First-principles data

The (11-20) surface of Ba2N (R-3m) (3.9 Å film) was studied in r2SCAN meta-GGA, where its N(E) within ~0.2 eV of E$_F$ equals 0.521 states/eV per atom.
Within DFT (PBEsol), a thin (11$\bar{2}$0)-oriented layer of Au$_2$InSn (around 8 Å in thickness, indices relative to the ordered structure's axes, outermost In exchanged for Al) is found to have a N(E) within ~0.2 eV of E$_F$ of 0.307 states/eV per atom.
A thin (100)-oriented layer of LaPtAuSi$_2$ (film thickness ~11 Å, plane indexed on the ordered lattice) was studied in r2SCAN meta-GGA, where its N(E) within ~0.2 eV of E$_F$ equals 0.454 states/eV per atom.
A (010) slab of Ti$_2$TaAl$_3$ (Cmmm) (11.9 Å thick film) was studied in HISS, where its N(E) within ~0.2 eV of E$_F$ equals 0.457 states/eV per atom.
A thin (010)-oriented layer of MoPt$_2$Si$_2$Ge (around 9 Å in thickness, indices relative to the ordered structure's axes, outermost Si exchanged for V) was studied in HSE06 hybrid DFT, where its N(E) within ~0.2 eV of E$_F$ equals 0.413 states/eV per atom.
A (100) slab of LaFeCN (P4/nmm) (5.4 Å thick film) was studied in MS1, where its N(E) within ~0.2 eV of E$_F$ equals 0.388 states/eV per atom, its spin polarization near the Fermi level equals 22.19 % and its max. atomic spin moment m$_s$ equals 2.422 μ_B.
Within HSE06 hybrid DFT, the (10-10) surface of hexagonal ZrO (P-62m) (7.6 Å film) is found to have a N(E) within ~0.2 eV of E$_F$ of 0.368 states/eV per atom.
Within r2SCAN meta-GGA, a (11$\bar{2}$0) slab of SrAs (P$\bar{6}$m2) (7.2 Å thick film) (remark: doubtful) is found to have a N(E) within ~0.2 eV of E$_F$ of 0.443 states/eV per atom.